DFT results

We ran ωB97X-D3(BJ) on the gas-phase oxidative addition Pt(acac)2 + Si2H6 → Pt(SiH3)2(acac)2 (acac: acetylacetonate) and found that its ΔrS(298 K, 1 bar) is -150.3 J/(mol K) and its ΔZPE_rxn is 4.5 kJ/mol.